Simulation summary

Crystal & Space group & System & Method & Remark & Result \\
\hline
Si–C bond cleavage by aqueous F⁻ in the low-k organosilicate cluster model SiF3-CH3 & - & no further explicit waters, etchant at 1 mol/L, associative path & PBE0-D3(BJ)/SMD//B3LYP-D4 & this method missed its lab check; with so few waters the separated reactants lie too high, so the etchant seems too reactive & free energy of the pre-reaction complex with respect to the isolated reactants at 25 °C 15.1 kJ/mol; ΔG(INT) vs. separated reactants (adduct, 25 °C) -80.2 kJ/mol \\
oxygen vacancy near the a-HfO2/a-Al2O3 interface & - & 3.0 Å into the amorphous HfO2 from interface 2, at a site bonded to 2 Hf & TASK & one site in one model; a lower structure may be missing; the same calculation in HSE06 missed its lab check & Hubbard U of the defect level, U_eff, with q = +1 as the middle charge state 0.43 eV \\
gaseous Si(CH3)3(OSiH2OSiH2Cl) & - & - & ωB97X-D3(BJ) & - & dipole moment 1.10 D \\
monoclinic hafnia & P2_1/c & Ru_{Hf} center, in its lowest form at each charge & DFT-HSE06 & the supercell may bias an open shell's anisotropy; not checked against measurements & P_min (q = -1, EF at VBM), lowest principal value of the elastic dipole tensor Pij (P > 0 for expansion) -6.1 eV; intermediate principal value of the elastic dipole tensor (positive = expansive) for charge state -1, Fermi level at the VBM -1.2 eV; largest eigenvalue of the defect force-dipole tensor at charge -1, with the Fermi level at the valence band edge (positive when the defect expands the lattice) 3.4 eV \\
an interstitial O2 molecule in amorphous InGaZnO4 (cooled at 270 K/ps) & - & at a site beside a void where it rests at charge 0 as a triplet O2 molecule, with O bonded to no metal, and O bonded to In at 2.59 Å, Fermi level at the conduction band minimum, against O2 gas & DFT-HSE06 & a learned potential made the glass; not checked against measurements, and a related check on crystals missed; without dispersion; one site in one model & E_form, charge state 0 0.71 eV; E_form, charge state -1 -0.36 eV; E_form, charge state -2 -0.45 eV \\
the reaction CH3CH2CH2CH2* → CH3CH2CH2CH* + H* on Al-terminated θ-CuAl2(001) & - & - & rev-vdW-DF2 & this method missed its lab check & forward activation barrier from the adsorbed reactant 1.49 eV \\
antipolar orthorhombic Pbca ZrO2 with a neodymium cation fraction of 6.25% and a compensating oxygen-vacancy concentration of 1.56% of O sites & - & stress-free, one quasi-random Zr30Nd2O63 cell & HSE06 on r²SCAN+rVV10 geometries & not checked against measurements & total energy relative to the ferroelectric orthorhombic phase (Pca21) -1.2 meV per formula unit \\
freestanding Hf0.5Zr0.5O2 membrane with (111) faces and 3 cation layers, derived from the polar oIII polymorph (Pca2_1) & - & polar axis c, Hf and Zr in alternate planes, with 1 × (OH⁻ added on the positive face and H⁺ added on the negative face) per 45 Å² cell & PBEsol on r²SCAN+rVV10 geometries & not checked against measurements; sensitive to the arrangement of H & ΔE_vac (P+ surface minus P− surface) 0.41 eV \\
ScRu3C & Pm-3m & averaged over orientations, single crystal with fully diffuse surfaces & r²SCAN + a Boltzmann size-effect model & not checked against measurements; its bulk resistivity comes from a calculation that missed its lab check & ρ(295 K) of a square wire, w = h = 5 nm 39.3 μΩ-cm; ρ(295 K) of a square wire, w = h = 10 nm 26.2 μΩ-cm; ρ(295 K) of a square wire, w = h = 20 nm 19.4 μΩ-cm; ρ(295 K) of a square wire, w = h = 50 nm 15.4 μΩ-cm \\
dissociative ionization of gaseous Os(OH)2 to Os(OH)⁺ + OH + 2e⁻ by electron impact & - & - & PBE0-D3(BJ)//ωB97X-D3(BJ) & not checked against measurements; a ground state's spin is unsure & thermochemical threshold at 0 K 12.52 eV \\
SiCl4 on unpassivated, bare Cu(110) & - & coverage 0.93 per nm², reacted: split into SiCl3 (on Cu) and Cl (on Cu), 1 Si-Cl bond opened & vdW-DF2 & the same calculation in r2SCAN+rVV10 missed its lab check; other products may be lower & reactive adsorption energy E_ads vs. gas-phase adsorbate (more negative = stronger binding) -1.34 eV \\
vacant O site in amorphous In–Ga–Zn oxide (In:Ga:Zn = 5:1:6) & - & 162-atom sample no. 4 & HISS + transition-state theory with r²SCAN prefactors & a learned potential made the glass; not checked against measurements & log10 of the defect diffusion coefficient in cm²/s at 100 °C, with the Fermi level at the CBM and trapping at charge 0 -18.8; log10 of the defect diffusion coefficient in cm²/s at 200 °C, with the Fermi level at the CBM and trapping at charge 0 -15.2; log10 of the defect diffusion coefficient in cm²/s at 300 °C, with the Fermi level at the CBM and trapping at charge 0 -12.8; log10 of the defect diffusion coefficient in cm²/s at 400 °C, with the Fermi level at the CBM and trapping at charge 0 -11.2 \\
the gas-phase reaction W(CO)5(PF3) → W(CO)5 + PF3 & - & - & a collision-limit estimate on r²SCAN-D4//PBE0-D3(BJ) & not checked against measurements & log10 of an upper bound on the high-pressure rate constant in s⁻¹ at 200 °C -1.8; log10 of an upper bound on the high-pressure rate constant in s⁻¹ at 300 °C 1.6; log10 of an upper bound on the high-pressure rate constant in s⁻¹ at 400 °C 4.0 \\
gaseous LiCl⁺ & - & doublet, cation of: lithium chloride & ωB97X-D3(BJ) & - & distance between Li and Cl 2.376 Å \\
the product complex of the gas-phase ligand exchange AlF3 + BCl3 → AlClF2 + BCl2F & - & singlet & ωB97X-D3(BJ) & - & interatomic distance R(Al-F) for the bond cleaved during the reaction 3.51 Å; aluminum-fluorine bond order from Mayer analysis for the bond that the reaction breaks 0.00; interatomic distance R(B-Cl) for the bond cleaved during the reaction 4.13 Å; boron-chlorine bond order from Mayer analysis for the bond that the reaction breaks 0.00; Al-Cl bond distance (bond that forms during the reaction) 2.07 Å; Mayer bond order of the new Al–Cl bond made by the reaction 1.26 \\
gas-phase bond fission of SbHBr yielding SbH + Br & - & - & r²SCAN-D4//ωB97X-D3(BJ) & not checked against measurements & bond strength (BDE, 0 K) 2.70 eV \\